Calculated properties

r²SCAN gives Heusler Pd₂MnIn an atomic volume of 16.2 Å3/atom.
r²SCAN predicts that YNi4In6 (P-6m2) has a shear modulus of 33 GPa and a Young's modulus of 89 GPa.